Computed values

crystal & symmetry & case & method & remark & result \\
\hline
fluorite-type FeSi$_{2}$ & - & (111) biaxial strain, ε$_{∥}$ = +1.5%, ε$_{⊥}$ = 0 & PBEsol & - & mean density of states in a window of roughly ±0.2 eV centred on E$_{F}$ 0.897 states/eV per atom; average electron speed at the Fermi level 3.956 10⁵ m/s; energy relative to the unstrained structure 6.919 meV per atom; mean in-plane stress (negative in compression) 5.684 GPa \\
Ca$_{3}$MgO & Pm-3m & - & HSE06 & - & mean density of states in a window of roughly ±0.2 eV centred on E$_{F}$ 0.391 states/eV per atom \\
Ti$_{2}$W$_{2}$Co$_{2}$NiPt & Cmmm & (001) biaxial strain, ε$_{∥}$ = +1%, ε$_{⊥}$ = 0 & PBEsol & - & mean density of states in a window of roughly ±0.2 eV centred on E$_{F}$ 0.955 states/eV per atom; energy relative to the unstrained structure 4.070 meV per atom; mean in-plane stress (negative in compression) 5.135 GPa \\
CoCu$_{7}$ & Fm-3m & - & PBEsol & not the ground state & mean density of states in a window of roughly ±0.2 eV centred on E$_{F}$ 0.695 states/eV per atom; spin polarization ratio near the Fermi energy -49.37 %; modulus of rigidity (Hill average) 62.93 GPa; Hill Young's modulus E$_{H}$ 168.3 GPa; elastic stiffness coefficient c$_{11}$ 215.2 GPa; elastic stiffness coefficient c$_{12}$ 151.1 GPa \\